{"formula": "a-InGaZnO4 with OH coverage of 6.9 nm⁻²", "case": "N atom (in C8H25N4Sn; bonded to H, 2 C and Sn; donating an H bond to O) of reacted Sn(NMe2)4 (turned into C8H25N4Sn (with H from the slab, on Ga and O)), coverage 0.86 per nm²", "xc": "PBEsol ΔSCF on r2SCAN+rVV10 geometries", "remark": "its lab check passed, but had no case like this; one small patch, and a learned potential made the glass; the surface is metastable, as it has a lower form; other products may be lower", "N 1s core ionization energy (relative to the vacuum level of the surface with no adsorbate, calibrated using one experimental peak) [eV]": 404.74}
{"formula": "quartz (silica)", "sg": "P3221", "case": "C(i) center, charge -1, spin 1/2, about C1 symmetry, nucleus: O with 1 C at 1.33 Å and 1 Si at 1.84 Å, part of the defect, 1.33 Å from the atom with the most spin", "xc": "PBEsol on HSE06 geometries", "remark": "the sign means little, as η is near 1", "¹⁷O quadrupolar coupling constant CQ [MHz]": -8.80}
{"formula": "reaction Rh(acac)(CO)* → Rh(acac)* + CO* on Si-terminated MnP-type RhSi(011) (axes b < a < c)", "case": "acac: acetylacetonate", "xc": "rev-vdW-DF2", "remark": "this method puts whole depositions too far uphill", "reaction energy relative to isolated adsorbed species, without coadsorbate interactions [eV]": -0.02}
{"formula": "hydroxylated (-111) surface of monoclinic HfO2 with 2.3 terminal OH/nm² and 2.3 bridging OH/nm²", "case": "band of the antisymmetric Hf-O stretch of O bonded to three Hf (mixed with the skeletal bend at Hf bonded to Br and six O; one mode per cell) at the reacting site after the step O-H* + HfBr4 → O-HfBr3* + HBr, 1.3 nm² cell", "xc": "r2SCAN+rVV10", "remark": "not checked against measurements; the product may have lower forms", "infrared intensity I⊥ (per cell, field perpendicular to the surface plane) [km/mol]": 94}
{"formula": "bare Ru(0001)", "case": "C atom (bonded to H, 2 C and Ru; one of 3 alike) of intact adsorbed (2,4-dimethylpentadienyl)(ethylcyclopentadienyl)ruthenium, coverage 0.99 per nm²", "xc": "r2SCAN ΔSCF on r2SCAN+rVV10 geometries", "remark": "its lab check passed, but had no case like this; partly dissociated, with a bond stretched by over 18%", "C 1s BE (vs. EF, one-point calibration to experiment) [eV]": 284.61}
{"formula": "bare Si(100) in the p(2×2) buckled-dimer reconstruction", "case": "C atom (in C2H5O; bonded to 2 H, O and C) of reacted Si(OEt)4 (split into C6H15O3Si (on Si) and C2H5O (on Si)), coverage 0.85 per nm²", "xc": "r2SCAN+rVV10", "remark": "other products may be lower", "d_min(C–H) [Å]": 1.09, "maximum bond distance r_max(C–H) [Å]": 1.10, "interatomic distance between bonded C and O atoms [Å]": 1.42, "r(C-C) [Å]": 1.51, "height h above the top non-H atom of the adsorbate-free slab [Å]": 2.0}